An Al atom (bonded to 3 C, and to O of the surface) of intact adsorbed AlEt3 on bare monoclinic HfO2(-111) (coverage 0.76 per nm²) was studied in r2SCAN+rVV10, where its minimum Al–C bond length equals 1.98 Å, its maximum bond distance r_max(Al–C) equals 2.11 Å, its interatomic distance of the Al-O bond (adsorbate to substrate) equals 1.78 Å and its height h above the top non-H atom of the adsorbate-free slab equals 1.7 Å.